Computed values

a free-standing (100) film of 6 cation layers cut from body-centred tetragonal (P42/mnm) ZnO (indexed on a 5.5 × 5.5 × 3.3 Å cell, 2×1 cell, with 2 HF taken up on each face per 36 Å² cell) was studied in r2SCAN+rVV10 (remark: not checked against measurements), where its out-of-plane distance between metal-ion layers 1 and 2, numbered from each free surface and averaged over the two equals 2.785 Å, its out-of-plane distance between metal-ion layers 2 and 3, numbered from each free surface and averaged over the two equals 2.749 Å and its out-of-plane distance between metal-ion layers 3 and 4, numbered from each free surface and averaged over the two equals 2.746 Å.
a free-standing (01-11) film of hexagonal La2O3, space group P-3m1, 6 cation layers thick (indexed on a 3.9 × 3.9 × 6.1 Å cell, 2×1 supercell, 1 × (3 O replaced by 2 N) on each face per 55 Å² cell) was studied in r2SCAN+rVV10 (remark: not checked against measurements), where its out-of-plane distance between metal-ion layers 1 and 2, numbered from each free surface and averaged over the two equals 2.877 Å, its out-of-plane distance between metal-ion layers 2 and 3, numbered from each free surface and averaged over the two equals 3.028 Å and its out-of-plane distance between metal-ion layers 3 and 4, numbered from each free surface and averaged over the two equals 2.954 Å.